formula & symmetry & system & theory & remark & result \\
\hline
Cl-terminated Si$_{0.5}$Ge$_{0.5}$(100)-(2×1) surface with one Cl per dimer atom & - & etch step (*Si)GeCl3 + Cl(g) → *Si• + GeCl4(g) (Cl• breaking the last Ge-Si back bond, from the Ge side; once the site has reacted with 2 Cl2), at a site where one Ge atom starts bonded to Cl at 2.17, Cl at 2.18, Cl at 2.19, Si at 2.53 Å, 1.22 nm² cell & transition-state theory on RPBE//r2SCAN+rVV10 & r2SCAN+rVV10 missed its lab check on barriers; a lower path may exist; includes the strain of a crowded layer; one random arrangement of the alloy; semilocal DFT tends to lower or remove radicals' barriers; without the halogen atom's spin-orbit coupling & log10 of the rate of crossing the barrier in s⁻¹ (from the gas at 1 Torr, per free site, 25 °C) -1.5; log10 of the rate of crossing the barrier in s⁻¹ (from the gas at 1 Torr, per free site, 250 °C) 1.0; log10 of the rate of crossing the barrier in s⁻¹ (from the gas at 1 Torr, per free site, 600 °C) 2.4 \\
Zn$_2$SnO$_4$ (P$_{4122}$) with 12.5% of the Sn sites occupied by Ta (1.5×10²¹ cm⁻³) & - & periodic array of neutral dopants, at the undoped r2SCAN lattice, no spin-orbit coupling & r2SCAN meta-GGA & the same calculation in HSE06 missed its lab check & calculated change in the band gap on doping (between the host-like band edges) 0.154 eV \\
cubic Sc2O3 & Ia-3 & vacancy of Sc, on the Sc site with 6 O neighbours at a mean 2.12 Å, net spin 0 μB at charge +1 and 1 μB at charge 0 & r2SCAN meta-GGA & the spin is unsure; may be a broken-symmetry spin state; from an extrapolated curve; such values missed their lab check & relaxation energy (charge +1, from the geometry of charge 0) 0.55 eV; Huang Rhys factor (charge +1, from the geometry of charge 0) 11 \\
a single Fe adatom at an A step (with a square microfacet) of Pd(111) & - & - & transition-state theory on RPBE with PBEsol's prefactor & the same calculation in r2SCAN+rVV10 missed its lab check on barriers; the adatom is metastable, as it's lower once it enters or rearranges the surface; the slab's magnetism may be an artefact; the prefactor is assumed, and may be tenfold off; only a scale, as the barrier is under 3 kT & rate per path of descending the step by exchange (25 °C) 4.5e+11 s⁻¹; rate per path of descending the step by exchange (100 °C) 6.7e+11 s⁻¹; rate per path of descending the step by exchange (250 °C) 1e+12 s⁻¹; rate per path of descending the step by exchange (400 °C) 1.3e+12 s⁻¹ \\
NiCl adsorbate on delta-Ni$_2$Si(100) indexed with b < a < c, Ni termination, precovered with N(CH$_3$)$_2$ at 3.8 nm⁻² & - & 1.05 nm² cell & rev-vdW-DF2 & the layer rearranges into a higher form than its reference, and a lower one may exist & net Bader charge on the adsorbate -0.25 e; work function change on adsorption 0.12 eV; highest harmonic wavenumber of the adsorbate 361 cm-1 \\
ordered Ga$_{0.5}$Al$_{0.5}$Sb & P$\bar{4}$m2 & silicon-for-aluminum substitution, an ordered alloy, in the growth that favours it most, with chemical potentials relative to the elements of 0 eV for Si and -0.48 eV for Al & r2SCAN+rVV10 with HSE06 band edges + a hydrogenic model with r2SCAN's band mass & not converged with the cell's size; not checked against measurements & formation energy with Fermi level at valence band top (charge 0) 1.16 eV \\
bimolecular surface reaction of Al(CH$_3$)$_3$Cl and Rh(PF$_3$)$_2$ adsorbates to Rh(CH$_3$)(PF$_3$)$_2$ and Al(CH$_3$)$_2$Cl adsorbates on the (100) face of rhodium & - & - & harmonic transition-state theory on r2SCAN+rVV10//rev-vdW-DF2 & the same calculation in rev-vdW-DF2 missed its lab check on barriers; a ligand is bound by another atom than usual; only an estimate, as no saddle converged & log10 of the forward rate constant in s⁻¹ (200 °C, per site at unit coverages) 7.4; log10 of the forward rate constant in s⁻¹ (300 °C, per site at unit coverages) 8.3; log10 of the forward rate constant in s⁻¹ (400 °C, per site at unit coverages) 9.0 \\
theta-alumina & - & magnesium–fluorine complex (Mg$_{\mathrm{Al}}$–F$_{\mathrm{O}}$), in its lowest form at each charge & HSE06 hybrid DFT & its two charges lie on unlike sites or axes; not checked against measurements & transition level above the valence band top at a hydrostatic volume change of -1.5% (0/-2) 6.473 eV; transition level above the valence band top at a hydrostatic volume change of +1.5% (0/-2) 6.388 eV; transition level above the valence band top at -2% biaxial strain in the (001) plane (0/-2) 6.438 eV; transition level above the valence band top at -1% strain under uniaxial stress along [100] (0/-2) 6.430 eV; transition level above the valence band top at +1% strain under uniaxial stress along [100] (0/-2) 6.432 eV \\
baddeleyite-type hafnium oxide & - & titanium–calcium complex (Ti$_{\mathrm{Hf}}$–Ca$_{\mathrm{Hf}}$), charge -2, atom: O with 1 Ti at 1.78 Å, 1 Hf at 2.13 Å and 1 Ca at 2.28 Å, 1.8 Å from the defect & r2SCAN meta-GGA & - & Bader charge of O (ground state) -1.17 e; change in the Bader charge of O (from the perfect crystal) 0.12 e \\
bare GaN(10$\bar{1}$0) surface & - & ordered monolayer of the phosphonic acid C6H2F5O3P (R-PO(OH)2 → RPO3H* + H*, R = pentafluorophenyl, H* on a surface anion), 4.06 molecules per nm², 2 per cell & rev-vdW-DF2 & this kind of calculation missed its lab check; such changes were mostly too negative; protons moved, so the layer isn't quite the equation's product & change in work function on coating (the step in the vacuum level, with no band bending) 1.69 eV \\
Y_Hf at the 180° domain wall on (010) in polar orthorhombic HfO$_2$ (space group Pca2_1) & - & with the tetragonal pattern kept and the polar layers in register, at +1% biaxial strain across the polar axis, charge -1, defect at (0, 0, 0) of the non-polar parent's cell, one defect per 53 Å² of wall, wall moving with oxygen staying in its cation tetrahedron & HSE06 on r2SCAN+rVV10 geometries & not checked against measurements & barrier for the same area of wall without the defect 0.318 eV \\
monoclinic ZrO2 & P21/c & Pb on Zr's site, charge -1, spin 1/2, about C1 symmetry, nucleus: Zr with 7 O at 2.00 to 2.28 Å, 3.95 Å from the atom with the most spin & HSE06 hybrid DFT & this charge is never the stable one & quadrupole coupling eQVzz/h of ⁹¹Zr -27.9 MHz; field-gradient asymmetry η 0.85; net spin on the atom (in its Voronoi cell) 0.009 electrons; net s spin on the atom (in its PAW sphere) 0.001 electrons; net d spin on the atom (in its PAW sphere) 0.008 electrons \\
Al$_2$Sc & Fd$\bar{3}$m & isolated 0.69 nm thick (100) slab, 7 atomic layers, both faces Al-terminated, 300 K, current along the less conductive in-plane <110> axis & r2SCAN meta-GGA & not checked against measurements; the relaxation wasn't fully converged; magnetic here, unlike the bulk, perhaps spuriously; functionals differ widely on its moments & ballistic conductance per width 3.30 G₀/nm; ballistic conductance per cross-sectional area 0.369 ×10¹⁵ S/m²; ratio to the bulk's ballistic conductance per area 0.678; ratio to the bulk's conductivity (at the same constant relaxation time) 0.524; share of the ballistic conductance in the majority spin channel 49 % \\
dangling bond of Ge3≡Ge• type near the Ge(110)/GeO$_2$ interface & - & 0.9 Å into the Ge from interface 1 & HSE06 hybrid DFT & one site in one model & net spin moment (charge state -1) 0.00 μB; length of the Ge atom's shortest bond, to Ge (charge state -1) 2.480 Å; intrinsic atomic orbital (IAO) charge of the Ge atom (charge state -1) -0.09 e \\
hydroxylated α-cristobalite SiO$_2$(101) (single silanols, 4.9 OH/nm²) & - & band of the bend of OH bonded to Hf and Si (mixed with the Si-O stretch of OH bonded to Si; bend of OH bonded to Si; the higher in wavenumber of 2 such; 2 modes per cell) at the reacting site before the step Hf-O-H* + TiCl4 → Hf-O-TiCl3* + HCl (earlier: HfCl4 binds at O-H and loses Cl as HCl, then H2O replaces the grafted group's Cl with OH, releasing HCl (three times)), 1.6 nm² cell & r2SCAN+rVV10 & such values missed their lab check in r2SCAN+rVV10 & harmonic wavenumber of the band's lowest mode 997 cm-1; harmonic wavenumber of the band's highest mode 1016 cm-1; harmonic wavenumber (as seen by a field normal to the surface) 998 cm-1; harmonic wavenumber (as seen by a field parallel to the surface) 1004 cm-1 \\
beta-silicon nitride & P6$_3$/m & lead-for-silicon substitution, charge -1, spin 1/2, about Cs symmetry, nucleus: N with 2 Si at 1.66 Å and 1 Pb at 2.13 Å, 2.13 Å from the atom with the most spin & r2SCAN on HSE06 geometries & this charge is never the stable one; in a test radical the isotropic part was over 25% off the all-electron value & isotropic ¹⁴N hyperfine coupling a 37.3 MHz; axial ¹⁴N hyperfine coupling b (A∥ = a + 2b) 5.14 MHz \\